With CCSD(T)//ωB97X-D3(BJ), we obtain for the gas-phase ion-pair formation e⁻ + SnCl2(NCMe) → SnCl(NCMe)⁺ + Cl⁻ + e⁻ (NCMe: acetonitrile) (remark: not checked against measurements) a 0 K thermochemical threshold energy of 6.44 eV.
With ωB97M-V//ωB97X-D3(BJ), we obtain for the O2CH⁻ + SiF3 fragmentation channel of gas-phase SiF3(O2CH)⁻ (remark: not checked against measurements) a ΔE of dissociation at 0 K of 2.46 eV.
With RPBE//r2SCAN+rVV10, we obtain for the reaction SiMe3Cl → SiMe3* + Cl* (SiMe3Cl = chlorotrimethylsilane) on bare Cu(111) (0.88 nm² cell) (remark: r2SCAN+rVV10 missed its lab check on barriers) an ETS − EIS, with the adsorbed state as initial state (IS) of 1.39 eV and an apparent activation energy relative to the separated reactants of 1.78 eV.
Calculations on ScRu3C (Pm-3m) with RPBE (remark: not checked against measurements) yield an AFS (sum of spin-up and spin-down) of 24.3 Å⁻², an average Fermi velocity of 4.29 ×10⁵ m/s and a density of states at the Fermi level of 0.647 states/(eV atom).
With r²SCAN, we obtain for an unsupported Ø 0.49 nm nanowire with [110] axial orientation, made of IrAl (Pm-3m) (periodic Al3Ir3 cell of 6 atoms, current parallel to the wire, at 300 K) (remark: not checked against measurements; magnetic here, unlike the bulk, perhaps spuriously; functionals differ widely on its moments; its moments gain little, and may vanish with more k-points; very sensitive to the Fermi level) a ballistic quantum conductance at ΔEF = -0.2 eV of 2.57 G₀, a ballistic quantum conductance at ΔEF = -0.1 eV of 2.45 G₀, a ballistic quantum conductance at ΔEF = +0.1 eV of 1.80 G₀ and a ballistic quantum conductance at ΔEF = +0.2 eV of 2.80 G₀.
Calculations on the reaction Si-C + H2O → Si-OH + H-C of one molecule with one Si-C bond in Si40C44H60 model of a-SiC:H at 42 at% H (at one typical 1.88 Å bond of the attacked SiC4 unit, leaving-group C attached to 2 H and 2 Si, its other bonds at 107°, 108° and 111° to this one) with r2SCAN+rVV10 (remark: this method missed its lab check on reaction energies; the glass is a bond-switching model) yield an energy change on reaction, starting from the free gas and the gas-free glass (negative when favoured) of 0.46 eV.
With HSE06, we obtain for P substituting for the Si atom at a dangling-bond site (three O back bonds) near the interface between SiO2 and the polar faces of 4H-SiC (4.6 Å into the a-SiO2 from interface 1, (0001) Si face of 4H-SiC in contact with SiO2) (remark: one site in one model; one charge is only metastable; this method missed its lab check) a +1/0 CTL referenced to the 4H-SiC VBM of -0.22 eV.
With harmonic transition-state theory on rev-vdW-DF2, we obtain for the step in which adsorbed Ti(NH)F3 and adsorbed H react to give adsorbed Ti(NH)F2 and adsorbed HF on N/Ti-terminated TiN(100) (remark: this method missed its lab check on barriers; freeing the products takes more than this barrier; only an estimate, as no saddle converged; a reactant or product has no intact minimum) a log10(kf/s⁻¹) at 200 °C, per site at unit coverages of -4.4, a log10(kf/s⁻¹) at 300 °C, per site at unit coverages of -1.2 and a log10(kf/s⁻¹) at 400 °C, per site at unit coverages of 1.0.
Calculations on the gas-phase reaction Ru(C2H5)Cp(CO) + Si(OH)(NH2)3 → RuH(OSi(NH2)3)(C2H5)Cp(CO) (second reactant: a molecular model of a silanol on nitride; surface modeled: silicon nitride) with transition-state theory with Eckart tunneling on ωB97M-V//ωB97X-D3(BJ) (remark: not checked against measurements) yield a log10 of the high-pressure-limit rate constant (cm³ molecule⁻¹ s⁻¹) at 100 °C of -28.3, a log10 of the high-pressure-limit rate constant (cm³ molecule⁻¹ s⁻¹) at 200 °C of -25.8, a log10 of the high-pressure-limit rate constant (cm³ molecule⁻¹ s⁻¹) at 300 °C of -24.1 and a log10 of the high-pressure-limit rate constant (cm³ molecule⁻¹ s⁻¹) at 400 °C of -22.9.
With r2SCAN-D4//rev-vdW-DF2, we obtain for solid Al(iPr-guan)2H (molecular crystal, space group P21/c, 4 formula units per primitive cell) (remark: the same calculation in rev-vdW-DF2 missed its lab check on differences between like compounds) an electronic sublimation energy (no vibrational corrections) of 120.9 kJ/mol, an enthalpy of sublimation at 298 K, estimated as the static sublimation energy minus 2RT of 115.9 kJ/mol and a ΔE_disp (D4 part of the static sublimation energy) of 83.1 kJ/mol.
Calculations on an isolated Pd adatom on graphene (prior to any reaction with the substrate) with r2SCAN+rVV10 (remark: this method missed its lab check) yield an adatom binding energy Eb, free-atom reference (positive = bound) of 1.51 eV.
Calculations on the gas-phase reaction InMeF2 → InMeF + F with PBE0-D3(BJ) (remark: not checked against measurements) yield a bond dissociation enthalpy at 298 K of 450.3 kJ/mol and an entropy of reaction at 298 K and 1 bar of 149 J/(mol K).